Task: estimate the r2SCAN+rVV10 result for U3Sb2As3 (space group #139).
Answer: density 9.84 g/cm3, E_hull (compound itself excluded from the hull) 16 meV atom⁻¹, E_coh 4.94 eV per atom and DOS at the Fermi level 0.60 per eV per atom

Q: What does GGA-PBE give for Ti3Co2Si3 (titanium cobalt silicide) (space group #63)?
A: The density is 5.25 g/cm3, the E_hull (compound itself excluded from the hull) is 34 meV atom⁻¹, the E_coh is 5.72 eV per atom and the DOS at the Fermi level is 0.89 per eV per atom.

Task: estimate the GGA-PBE result for Rb3Mo2Cl9 (rubidium molybdenum chloride) (space group #160).
Answer: density 3.00 g/cm3 and E_coh 3.39 eV per atom

Task: estimate the r2SCAN+rVV10 result for Li2MnSe2 (lithium manganese selenide) (space group #166).
Answer: density 3.75 g/cm3, E_hull (compound itself excluded from the hull) 58 meV atom⁻¹ and E_coh 3.59 eV per atom

Task: estimate the r²SCAN result for the Sc-Co compound ScCo (space group #221).
Answer: density 5.58 g/cm3, E_hull (compound itself excluded from the hull) -79 meV atom⁻¹, E_coh 4.67 eV per atom and DOS at the Fermi level 0.28 per eV per atom

Task: estimate the r2SCAN+rVV10 result for FeCr(BO3)2 (space group #148).
Answer: density 4.30 g/cm3, E_hull (compound itself excluded from the hull) -1 meV atom⁻¹ and E_coh 6.21 eV per atom

Q: What does r²SCAN give for NaMgN (sodium magnesium nitride) (space group #194)?
A: The density is 2.35 g/cm3, the E_hull (compound itself excluded from the hull) is 230 meV atom⁻¹ and the E_coh is 2.83 eV per atom.

Q: What does r2SCAN+U give for LiCo7O8 (lithium cobalt oxide) (space group #139)?
A: The density is 6.00 g/cm3 and the E_hull (compound itself excluded from the hull) is 44 meV atom⁻¹.